* TiVO4(001) slab in #12, slab thickness = 12.3 Å: r²SCAN E_vac − E_VBM 6.09 eV
* Bi2In3SbTe9, sheet: r²SCAN (remark: doubtful) E_vac − E_VBM 5.45 eV
* SnGeSb4Te8 in #12, sheet, number of layers: 2: r²SCAN+rVV10 E_vac − E_VBM 4.73 eV
* CsScS2(11-20) slab in #194, slab thickness = 9.6 Å: HISS E_vac − E_VBM 4.69 eV